Simulation summary

formula & case & functional & remark & mean effective coordination number of Mg & mean bond length of Mg [Å] & mean Bader charge of Mg [e] & shortest distance from Mg to O vacancy [Å] & mean change in the bond vectors far from the dopants [Å] \\
\hline
substrate-free ZrO$_2$ film 6 cation layers thick, cut parallel to the (101) plane of the tetragonal P42/nmc crystal & Mg one cation layer below the outermost, 1 Mg-for-Zr substitution and 1 missing O per 45 Å² cell, nothing adsorbed, axes of the 3.6 × 3.6 × 5.2 Å cell & r2SCAN+rVV10 & not checked against measurements & 6.0 & 2.157 & 1.72 & 4.21 & 0.02 \\